Simulation summary

Q: What does rev-vdW-DF2 give for the reaction Hf(NH2)CpCl2* → HfCp(NH)Cl2* + H* on Hf/N-terminated HfN(100) (remark: this method puts whole depositions too far uphill)?
A: The energy of reaction with all species adsorbed separately is -0.04 eV.

Q: What does rev-vdW-DF2//r2SCAN+rVV10 give for the ligand transfer F* + SiHCl(CH3)2 → H* + SiFCl(CH3)2, which hands H to a top Hf atom (originally bonded to 5 F and 3 O) on fluorinated monoclinic HfO2(-111), with 18.3 F per nm² (1.31 nm² cell) (remark: not checked against measurements; the starting site has a lower form; the surface is metastable, as it has a lower form)?
A: The E_ads of the reactant prior to reaction (more negative = stronger binding) is -0.49 eV, the ΔE_rxn (separated reactants → adsorbed products, before desorption) is 0.37 eV and the ΔE_rxn (separated reactants → separated products, lowest-energy surface configuration found) is 0.29 eV.